{"compound": "rutile SnO2", "space_group": "P42/mnm", "system": "In on Sn's site next to In on Sn's site, charge 0, spin 1, about Cs symmetry, nucleus: Sn with 6 O at 2.05 to 2.08 Å, 7.4 Å from the atom with the most spin, mean of 2 alike", "method": "r²SCAN on HSE06 geometries", "remark": "the isotropic part lacks core polarization", "isotropic ¹¹⁹Sn hyperfine coupling constant A_iso [MHz]": 15.1, "axial component b of the tin-119 hyperfine tensor (A∥ = A_iso + 2b) [MHz]": -0.31}